First-principles data

Compound & Symmetry & Theory & Resistivity times mean free path along worst axis [×10⁻¹⁶ Ω m²] \\
\hline
tetragonal Zr$_2$MnIr$_4$Si$_3$ & P$\bar{4}$m2 & r²SCAN & 32.2 \\